Simulation summary

| Formula | System | Theory | Remark | Mean net Bader charge of Mg [e] | Mean net Bader charge of Hf [e] | Mean net Bader charge of O [e] |
|---|---|---|---|---|---|---|
| tetragonal (P42/nmc) HfO2 with Mg on 6.25% of the cation sites and compensating vacancies on 3.12% of the O sites | stress-free, one quasi-random Hf30Mg2O62 cell | r2SCAN+rVV10 | the tetragonal cell is distorted, and is tetragonal only on average | 1.77 | 2.73 | -1.38 |